With r2SCAN with semicore states, we obtain for an O atom (bonded to 1 In, 1 Ga and 1 Zn at 1.86 to 2.13 Å) in amorphous InGaZnO4 (cooled at 3 K/ps) (defect-free, quenched sample 4) (remark: such values missed their lab check; a learned potential made the glass; the sign means little, as η is near 1) a ¹⁷O quadrupole coupling C_Q (eQV_zz/h) of 2.88 MHz.